{"formula": "GaN (gallium nitride)", "case": "Hg_Ga center, charge 0, spin 1/2, about Cs symmetry, nucleus: Ga with 4 N at 1.93 to 1.94 Å, 1.94 Å from the atom with the most spin, mean of 2 alike", "xc": "r²SCAN on HSE06 geometries", "remark": "the isotropic part lacks core polarization; in a test radical the isotropic part was over 25% off the all-electron value", "isotropic ⁶⁹Ga hyperfine coupling a [MHz]": -81.8, "axial ⁶⁹Ga hyperfine coupling b (A∥ = a + 2b) [MHz]": 1.51}
{"formula": "GaP (gallium phosphide)", "case": "Cr_Ga center, charge 0, spin 3/2, about C3v symmetry, nucleus: Ga with 4 P at 2.36 to 2.38 Å, 3.83 Å from the atom with the most spin, mean of 6 alike", "xc": "DFT-HSE06", "remark": "the isotropic part lacks core polarization", "isotropic ⁶⁹Ga hyperfine coupling a [MHz]": 20.7, "axial ⁶⁹Ga hyperfine coupling b (A∥ = a + 2b) [MHz]": 0.57}